Computed values

Within r²SCAN, Rh on Si's site in Si2ON2 [Cmc21] (remark: this charge state isn't settled) is found to have a nearest-neighbour distance d_NN of Rh (neighbour: N), charge -1 of 1.99 Å, an off-centre displacement of the Rh atom at charge -1 of 0.42 Å, a nearest-neighbour distance d_NN of Rh (neighbour: N), charge -2 of 2.00 Å and an off-centre displacement of the Rh atom at charge -2 of 0.57 Å.